First-principles data

According to DD-PBE0, the neutral point defect S_i in hexagonal La3CdAlS7 (space group P6_3, hexagonal) (24-atom supercell) has a computed widest gap near the Fermi level of 2.736 eV and a computed gap between filled and empty levels of 2.736 eV.

According to DD-r²SCANH, the neutral point defect V_Mg (site 1 of 2) in rhombohedral Mg2HfSnO6 (space group R3, rhombohedral) (40-atom supercell) has a computed widest gap near the Fermi level of 4.699 eV, a computed gap between filled and empty levels of 0.884 eV, a net spin moment of the cell of 2 μB and a largest spin moment on one atom of 0.373 μB.